DFT results

Sb/V(110), single adatom at a close-packed step
functional: RPBE
remark: the same calculation in r2SCAN+rVV10 missed its lab check on barriers; the program warned about an electronic state
barrier for adatom descent by rolling over the step edge, from the upper-edge site: 1.030 eV
saddle-point energy for hopping down the step relative to the terrace-diffusion saddle point: 0.896 eV